Calculated properties

Compound & Space group & System & Theory & Binding energy (positive if they attract) (Fermi level at mid-gap) [eV] & Binding energy (positive if they attract) (Fermi level at the conduction band's bottom) [eV] & Binding energy (positive if they attract) (between neutral defects) [eV] \\
\hline
monoclinic HfO2 & P21/c & In on Hf's site next to Nb on Hf's site & HSE06 & 0.33 & -0.22 & 3.51 \\